Computed values

reaction of W(OH)3Cl3 with H2O to form W(OH)4Cl2 and HCl in the gas phase / r2SCAN-D4//ωB97X-D3(BJ) (remark: the same calculation in ωB97M-V missed its lab check on transition metals' reaction enthalpies) / reaction enthalpy at 298 K: -4.1 kJ/mol
gas-phase ligand-exchange reaction SiCl(CH3)3 + GeH4 → SiH(CH3)3 + GeH3Cl / PW6B95-D3(BJ)//ωB97X-D3(BJ) (remark: not checked against measurements) / reaction enthalpy at 298 K: 47.0 kJ/mol
gas-phase insertion Al(CH3CH(CH3)O)(CH3)2 + GeH2 → Al(CH3CH(CH3)O)(GeH2CH3)(CH3) / CCSD(T)//ωB97X-D3(BJ) / reaction enthalpy at 298 K: -172.8 kJ/mol
the gas-phase protolysis Rh(OH)Cl2 + H2O → Rh(OH)2Cl + HCl / CCSD(T)//ωB97X-D3(BJ) (remark: the same calculation in ωB97M-V missed its lab check on transition metals' reaction enthalpies; a ground state's spin is unsure) / reaction enthalpy at 298 K: 43.6 kJ/mol